With DFT (PBEsol), we obtain for S on the Si site at the Σ11 (113)[1-10] symmetric tilt grain boundary in fluorite NiSi2 (Γ = 1/0.72 atoms/nm²) (remark: not checked against measurements) a segregation energy from a substitutional site in bulk NiSi2 (negative if bound) (most stable site) of -1.40 eV.